First-principles data

HSE06 gives the Mg_In defect (site 8 of 8) in In8PAs3Sb4 in No. 25 (substituted fraction x = 1/16) (remark: doubtful) a total magnetic moment per cell of 0.000 Bohr magnetons and a max. atomic spin moment m_s of 0.000 Bohr magnetons. PBEsol gives the Co_Ge defect in ZnGeO3 ilmenite (substituted fraction x = 1/8) a total magnetic moment per cell of 1 Bohr magnetons and a max. atomic spin moment m_s of 0.671 Bohr magnetons. TM gives a neutral Mg-on-In antisite (site 1 of 2) in Mg3In2SnO8 in Cm (28-atom cell) a total magnetic moment per cell of 1 Bohr magnetons and a max. atomic spin moment m_s of 0.160 Bohr magnetons. r2SCAN predicts that the Te_Cl defect in Li2ClBr in No. 122 (substituted fraction x = 1/8) has a total magnetic moment per cell of 1.001 Bohr magnetons and a max. atomic spin moment m_s of 0.448 Bohr magnetons. r2SCAN+D3(BJ) predicts that the Br_Te defect in MoSTe in No. 187 (substituted fraction x = 1/8) (remark: doubtful: the moment doesn't fit the electron count, so bands are partly filled on this k-mesh) has a total magnetic moment per cell of 0.501 Bohr magnetons and a max. atomic spin moment m_s of 0.097 Bohr magnetons. LDA predicts that Ta substituting for Hf in a sheet of HfZr2S6 (1 in 4) (remark: doubtful: the k-mesh, or the interpolation on it, may be too coarse) has a total magnetic moment per cell of 0.009 Bohr magnetons and a max. atomic spin moment m_s of 0.001 Bohr magnetons. PBE0 gives Y substituting for Hf in monoclinic HfO2 in P21/c (12.5% Y) (remark: doubtful) a total magnetic moment per cell of 0.500 Bohr magnetons and a max. atomic spin moment m_s of 0.143 Bohr magnetons. r2SCAN predicts that the P_Se defect in AgAlSSe in No. 24 (substituted fraction x = 1/8) has a total magnetic moment per cell of 1 Bohr magnetons and a max. atomic spin moment m_s of 0.294 Bohr magnetons. B1WC predicts that the Sn_Sb defect in Al6As5Sb in No. 146 (substituted fraction x = 1/4) (remark: doubtful) has a total magnetic moment per cell of 1 Bohr magnetons. r2SCAN+D4 predicts that the Va_Sb (q = 0) defect in CsRbAgSb (cesium rubidium silver antimonide) in No. 11 (periodic cell with 32 atoms) (remark: doubtful: the moment doesn't fit the electron count, so bands are partly filled on this k-mesh) has a total magnetic moment per cell of 0.750 Bohr magnetons and a max. atomic spin moment m_s of 0.043 Bohr magnetons. r2SCAN predicts that Sc substituting for Hf in La2Hf3O9 in I23 (1 in 6) has a total magnetic moment per cell of 1 Bohr magnetons and a max. atomic spin moment m_s of 0.328 Bohr magnetons. PBEsol predicts that the Au_Mg defect (site 2 of 5) in Mg15Mn intermetallic in No. 187 (substituted fraction x = 1/30) (remark: doubtful) has a total magnetic moment per cell of 6.944 Bohr magnetons. LDA+U predicts that the P_O defect in PuOF in No. 129 (substituted fraction x = 1/8) has a total magnetic moment per cell of 39 Bohr magnetons and a max. atomic spin moment m_s of 4.299 Bohr magnetons. r2SCAN predicts that H substituting for O (next to 2 Ga and 1 Ta) in wolframite-type GaTaO4 in P2/c (1 in 16) has a total magnetic moment per cell of 1 Bohr magnetons. r2SCAN gives a neutral P vacancy (site 2 of 6) in GaAl6P6As in R3m (42-atom cell) (remark: doubtful: the moment doesn't fit the electron count, so bands are partly filled on this k-mesh) a total magnetic moment per cell of 0.875 Bohr magnetons and a max. atomic spin moment m_s of 0.096 Bohr magnetons. r2SCAN predicts that the Co_Al defect in chalcopyrite AgAlSe2 in No. 122 (6.25% Co-doped) has a total magnetic moment per cell of 4 Bohr magnetons and a max. atomic spin moment m_s of 2.511 Bohr magnetons. PBEsol predicts that the Zn_Al defect in SrAl2S4 (strontium aluminum sulfide) in No. 66 (substituted fraction x = 1/12) (remark: doubtful) has a total magnetic moment per cell of 0.499 Bohr magnetons and a max. atomic spin moment m_s of 0.085 Bohr magnetons. r2SCAN predicts that the N_O defect (site 1 of 3) in Ba3WO6 (barium tungsten oxide) in No. 14 (8.33% N-doped) has a total magnetic moment per cell of 1 Bohr magnetons and a max. atomic spin moment m_s of 0.668 Bohr magnetons. PBEsol gives the Na_i (q = 0) defect in NaSrCuF6 (sodium strontium copper fluoride) in No. 149 (periodic cell with 27 atoms) a total magnetic moment per cell of 5 Bohr magnetons and a max. atomic spin moment m_s of 1.106 Bohr magnetons. r2SCAN+rVV10 gives the Hg_In defect in LiInPb2O6 (lithium indium lead oxide) in No. 146 (substituted fraction x = 1/4) a total magnetic moment per cell of 1 Bohr magnetons and a max. atomic spin moment m_s of 0.174 Bohr magnetons. MGGAC predicts that the Va_Ga (q = 0) defect in Mg2AuGaSe4 (magnesium gold gallium selenide) in No. 121 (periodic cell with 32 atoms) (remark: doubtful: the moment doesn't fit the electron count, so bands are partly filled on this k-mesh) has a total magnetic moment per cell of 1.606 Bohr magnetons and a max. atomic spin moment m_s of 0.182 Bohr magnetons. LDA gives the Va_H (q = 0) defect (site 1 of 2) in KCuH2 (potassium copper hydride) in No. 12 (periodic cell with 32 atoms) (remark: doubtful) a total magnetic moment per cell of 0.333 Bohr magnetons and a max. atomic spin moment m_s of 0.073 Bohr magnetons. r2SCAN+D3(BJ) predicts that the Te_Nb defect in ilmenite-type LiNbO3 in No. 148 (substituted fraction x = 1/8) has a total magnetic moment per cell of 1 Bohr magnetons and a max. atomic spin moment m_s of 0.141 Bohr magnetons. PBEsol predicts that a neutral Cd vacancy (next to 4 S) in Cd5S4Se in I-4 (30-atom cell) (remark: doubtful) has a total magnetic moment per cell of 0.448 Bohr magnetons and a max. atomic spin moment m_s of 0.041 Bohr magnetons. r2SCAN predicts that a neutral Ca vacancy in Rb2CaZn2Se4 in C2/m (36-atom cell) has a total magnetic moment per cell of 2 Bohr magnetons and a max. atomic spin moment m_s of 0.244 Bohr magnetons. PBEsol gives a neutral Ga-on-Te antisite in MgGaAlSe3Te in P1 (35-atom cell) a total magnetic moment per cell of 1 Bohr magnetons and a max. atomic spin moment m_s of 0.148 Bohr magnetons. r2SCAN gives the I_Te defect (next to 6 Li and 3 Na) in NaLiTe (sodium lithium telluride) in No. 189 (substituted fraction x = 1/9) (remark: doubtful) a total magnetic moment per cell of 0.182 Bohr magnetons and a max. atomic spin moment m_s of 0.007 Bohr magnetons. SCAN+rVV10 predicts that Y substituting for Ba in BaSc2ZrO6 in Pmn21 (1 in 4) has a total magnetic moment per cell of 1 Bohr magnetons and a max. atomic spin moment m_s of 0.362 Bohr magnetons. r2SCAN+D3(BJ)-ATM gives the Va_K (q = 0) defect (9-fold site) in K3LiIrO4 (potassium lithium iridium oxide) in No. 15 (periodic cell with 36 atoms) a total magnetic moment per cell of 11 Bohr magnetons and a max. atomic spin moment m_s of 1.228 Bohr magnetons. r2SCAN+D4 predicts that the Va_P (q = 0) defect in BSiPN4 in No. 146 (periodic cell with 49 atoms) has a total magnetic moment per cell of 1 Bohr magnetons and a max. atomic spin moment m_s of 0.167 Bohr magnetons. r2SCAN gives Bi substituting for S in Ag3AsS4 in I-42m (1 in 32) a total magnetic moment per cell of 1 Bohr magnetons and a max. atomic spin moment m_s of 0.264 Bohr magnetons. LDA predicts that the Va_O (q = 0) defect (site 1 of 4) in RuPb3O6 (ruthenium lead oxide) in No. 36 (periodic cell with 40 atoms) has a total magnetic moment per cell of 8 Bohr magnetons and a max. atomic spin moment m_s of 1.258 Bohr magnetons.